Simulation summary

formula & system & functional & remark & proportion of the band due to the named motion [%] \\
\hline
(2×1)-reconstructed Si(100) surface with each dimer capped by one OH and one H and all OH on the same side of the row & band of the rock of CH3 bonded to C (mixed with the N-C stretch of CH2 bonded to C and N; the 2nd highest in wavenumber of 3 such; 3 modes per cell) at the reacting site after the step O-H* + Hf(NEtMe)4 → O-Hf(NEtMe)3* + HNEtMe, lateral cell size 1.2 nm² & r2SCAN+rVV10 & the product may have lower forms & 23 \\
low-cristobalite SiO$_{2}$(101) (single-silanol coverage: 4.9 nm⁻²) & band of the rock of CH3 bonded to Si (the highest in wavenumber of 4 such; one mode per cell) at the reacting site after the step O-H* + SiMe3Cl → O-SiMe2Cl* + CH4, lateral cell size 1.6 nm² & r2SCAN+rVV10 & the product may have lower forms & 49 \\
β-Si$_{3}$N$_{4}$(0001) with NH$_{2}$ and NH coverages of 6.0 and 6.0 nm⁻² & band of the rock of CH3 bonded to N (mixed with the rock of CH3 bonded to C; the higher in wavenumber of 2 such; 3 modes per cell) at the reacting site after the step N-H* + Hf(NEtMe)4 → N-Hf(NEtMe)3* + HNEtMe, lateral cell size 1.5 nm² & r2SCAN+rVV10 & the product may have lower forms & 38 \\
AlN(10-10), with one NH2 on each top Al and one H on each top N & band of the bend of NH bonded to Al and Mo (mixed with the antisymmetric Mo-O stretch of O bonded to Mo; one mode per cell) at the reacting site after the step N-H* + MoO2Cl2 → N-MoO2Cl* + HCl, 0.9 nm² cell & r2SCAN+rVV10 & the product may have lower forms & 51 \\
hydroxylated monoclinic HfO$_{2}$($\bar{1}$11) with terminal and bridging OH densities of 2.3 and 2.3 nm⁻² respectively & band of the bend of OH bonded to two Hf (mixed with the Hf-O stretch of OH bonded to two Hf; the 3rd highest in wavenumber of 3 such; one mode per cell) at the reacting site before the step O-HfCl3* + H2O → O-HfCl2(OH)* + HCl (earlier: HfCl4 binds at O-H and loses Cl as HCl), lateral cell size 1.3 nm² & r2SCAN+rVV10 & - & 70 \\
hydroxyl-terminated α-Al$_{2}$O$_{3}$(0001) (15.3 μ-OH/nm²) & band of the bend of OH bonded to two Al (the 4th highest in wavenumber of 4 such; one mode per cell) at the reacting site after the step O-H* + O-HfCl3* → (O)2HfCl2* + HCl (earlier: HfCl4 binds at O-H and loses Cl as HCl), lateral cell size 1.4 nm² & r2SCAN+rVV10 & the product may have lower forms; less sure, as it couples to atoms that were held & 70 \\
pristine Ru(0001) slab & band of the rock of CH3 bonded to Ru and Si (mixed with the rock of CH3 bonded to Si; the 3rd highest in wavenumber of 3 such; 3 modes per cell) at the reacting site before the step Cl* + SiMe3* → SiMe3Cl (earlier: SiMe3Cl dissociates at its bond to Cl), lateral cell size 1.0 nm² & r2SCAN+rVV10 & - & 67 \\